Computed values

Sr-terminated orthorhombic perovskite-type SrHfO3(010)–Au(001) interface
functional: r2SCAN+rVV10 with HSE06 band edges
Φ_Bn: 3.40 eV

Sc3Si5 on SiGe(110)
functional: r2SCAN with HSE06 band edges
Φ_Bn: 0.68 eV
Φ_Bp: 0.36 eV